Relaxed structures from a DFT study of the reaction SiH3CH3* → CH3* + SiH3* on Si-terminated Mo3Si(110) precovered with 3.7 PF3 per nm²

They can include metastable forms and reference structures, such as a clean host or a free molecule. Learned potentials proposed many of the starting structures, and made any amorphous part.

A slab (F15Mo48P5Si24), relaxed in rev-vdW-DF2 with the first 32 atoms held:
92
Lattice="11.9807 0 0 -3.9936 11.2955 0 0 0 25" pbc="T T F"
Si 5.99 0 6
Si 9.984 1.412 6
Si 1.997 2.824 6
Si 5.99 4.236 6
Si -1.997 5.648 6
Si 1.997 7.06 6
Si 5.99 8.472 6
Si -1.997 9.884 6
Mo 0.499 0.706 6.865
Mo 3.494 0.706 6.865
Mo -0.499 3.53 6.865
Mo 8.486 3.53 6.865
Mo 4.493 6.354 6.865
Mo 7.488 6.354 6.865
Mo 0.499 9.178 6.865
Mo 3.494 9.178 6.865
Mo 7.987 0.706 7.729
Mo 5.99 2.118 7.729
Mo 3.994 3.53 7.729
Mo 1.997 4.942 7.729
Mo 0 6.354 7.729
Mo -1.997 7.766 7.729
Mo 7.987 9.178 7.729
Mo 5.99 10.589 7.729
Mo 1.498 2.118 8.594
Mo 10.483 2.118 8.594
Mo 6.489 4.942 8.594
Mo 9.485 4.942 8.594
Mo 2.496 7.766 8.594
Mo 5.491 7.766 8.594
Mo -1.498 10.589 8.594
Mo 1.498 10.589 8.594
Si 0.013 0.001 9.424
Si 3.985 1.418 9.443
Si 7.984 2.839 9.422
Si 3.99 5.66 9.448
Si 7.995 7.052 9.445
Si 0.011 8.469 9.449
Si 3.99 9.876 9.422
Si -0.001 4.233 9.46
Mo 9.418 0.609 10.297
Mo 6.521 0.818 10.3
Mo 5.394 3.482 10.309
Mo 2.536 3.61 10.314
Mo 1.446 6.283 10.323
Mo -1.435 6.413 10.324
Mo -2.508 9.066 10.31
Mo 6.583 9.241 10.309
Mo 9.963 3.507 11.141
Mo 4.014 7.797 11.148
Mo 2.023 9.208 11.143
Mo 0.007 10.598 11.139
Mo 1.99 0.692 11.152
Mo -0.019 2.097 11.154
Mo 7.974 4.933 11.16
Mo 5.994 6.361 11.152
Mo 7.552 2.205 12.062
Mo 4.456 10.539 12.118
Mo 7.552 10.682 12.063
Mo 3.597 5.107 12.248
Mo 4.404 1.987 12.258
Mo 0.358 4.753 12.261
Mo 8.398 7.646 12.263
Mo -0.368 7.934 12.252
Si 6.065 0.072 12.649
Si 2.07 2.904 12.636
Si 1.941 6.979 12.634
Si 9.925 1.328 12.666
Si 5.938 4.131 12.662
Si -1.949 5.746 12.655
Si 6.029 8.561 12.668
Si -2.075 9.808 12.656
P 4.289 1.671 14.619
P -0.102 4.136 14.557
P 3.815 5.597 14.592
P 8.181 7.542 14.634
P 0.08 8.458 14.562
F 10.577 3.256 14.8
F 1.161 9.594 14.809
F 4.132 7.101 14.981
F 3.429 0.432 15.088
F 7.031 6.616 15.195
F 0.872 3.186 15.372
F 5.573 1.414 15.505
F 4.949 4.955 15.491
F 7.882 8.824 15.505
F -1.022 9.046 15.535
F 3.612 2.713 15.594
F 2.624 5.378 15.604
F 9.325 6.943 15.551
F 0.704 7.44 15.591
F -0.383 5.16 15.717
